chalcopyrite ZnGeAs2 [I-42d], -1% uniaxial strain along [100]
functional: evGW0@r2SCAN
calculated lowest direct band-gap energy E_dir: 1.200 eV
experiment: unstrained ZnGeAs2 (chalcopyrite, I-42d): band gap = 1.15 eV (at Γ)

trigonal Pt2Se3Te [P3m1], +2% uniaxial strain along [1-100], other dimensions held
functional: r2SCAN+D3(BJ)
average nearest-neighbor distance ⟨d_NN⟩: 2.564 Å
shortest Se–neighbor distance in the first coordination shell: 2.539 Å
maximum distance from Se to its first-shell neighbors: 2.583 Å

orthorhombic CuSiO3 [Pmma], +0.5% biaxial strain in the (001) plane
functional: PBEsol+SOC
remark: not the ground state
largest local magnetic moment (spin contribution): 0.635 μ_B
maximum on-site orbital magnetic moment (absolute value): 0.066 μ_B

tetragonal KAgSO4 [I-4]
functional: PBEsol+U+D3
remark: doubtful
reciprocal of the direction-averaged inverse hole effective mass: 6.419 mₑ